DFT results

* Rb2U2O7 [P21/c], electrons: r²SCAN+SOC thermoelectric power at 300 K and a carrier density of 1e+18 cm⁻³ -613 μV K⁻¹, thermoelectric power at 300 K and a carrier density of 1e+19 cm⁻³ -415 μV K⁻¹, thermoelectric power at 300 K and a carrier density of 1e+20 cm⁻³ -216 μV K⁻¹, thermoelectric power at 300 K and a carrier density of 1e+21 cm⁻³ -37 μV K⁻¹
* TlSe-type InGaTe2, mobile holes (h⁺): r²SCAN+SOC (remark: The undoped crystal's own electrons and holes change the coefficient by 10 μV/K or more up to 10²⁰ per cm³ at 300 K, up to 10²⁰ at 600 K and up to 10²⁰ at 900 K, and the second set's often at heavier doping and lower temperature too. Those values, of which some even have their sign reversed, hang on the overlap, and on giving electrons and holes the same relaxation time. r2SCAN can close a real gap. HSE06 gives these bands a gap of 0.05 eV) thermoelectric power at 300 K and a carrier density of 1e+18 cm⁻³ -12 μV K⁻¹, thermoelectric power at 300 K and a carrier density of 1e+19 cm⁻³ 7 μV K⁻¹, thermoelectric power at 300 K and a carrier density of 1e+20 cm⁻³ 74 μV K⁻¹, thermoelectric power at 300 K and a carrier density of 1e+21 cm⁻³ 14 μV K⁻¹
* LuOBr [P4/nmm], electrons: r²SCAN+SOC thermoelectric power at 900 K and a carrier density of 1e+18 cm⁻³ -590 μV K⁻¹, thermoelectric power at 900 K and a carrier density of 1e+19 cm⁻³ -393 μV K⁻¹, thermoelectric power at 900 K and a carrier density of 1e+20 cm⁻³ -212 μV K⁻¹, thermoelectric power at 900 K and a carrier density of 1e+21 cm⁻³ -118 μV K⁻¹
* Na3Ca2BiO6 [Fddd], at 600 K: r2SCAN cutoff frequency for 50% of the phonon heat transport in 100 nm grains 66 1/cm, cutoff frequency for 90% of the phonon heat transport in 100 nm grains 222 1/cm
* Ba3ZnON2 [P4/mmm], electrons: HSE06+SOC thermoelectric power at 300 K and a carrier density of 1e+18 cm⁻³ -492 μV K⁻¹, thermoelectric power at 300 K and a carrier density of 1e+19 cm⁻³ -298 μV K⁻¹, thermoelectric power at 300 K and a carrier density of 1e+20 cm⁻³ -127 μV K⁻¹, thermoelectric power at 300 K and a carrier density of 1e+21 cm⁻³ -32 μV K⁻¹
* AuO [C2/c, No. 15], temp. 300 K: r2SCAN κ-weighted median phonon group velocity for transport along the most conductive direction 1.5 km/s, median relaxation time τ of the heat carriers in the direction of maximum thermal conductivity 25 ps
* ZrTiN2 [P4/mmm, No. 123], temp. 300 K: r2SCAN (remark: metallic, and in good metals electrons carry most of the heat; the lattice part leaves out scattering by electrons, so may be too high) Wiedemann–Franz electronic thermal conductivity at 300 K 29 W/m-K, lattice heat conductivity 22 W/m-K, isotope-pure lattice thermal conductivity (LTC) 23 W/m-K, lattice thermal conductivity including grain-boundary scattering (100 nm grains) 12 W/m-K, lattice thermal diffusivity 7.3 mm²/s, constant-volume heat capacity 2.97 MJ/(m³ K), specific-heat-weighted anharmonic phonon linewidth in percent of frequency 1.8
* MnTiO4 [P21/c]: r²SCAN+U manganese phonon band centre 324 1/cm, titanium phonon band centre 277 1/cm, oxygen phonon band centre 466 1/cm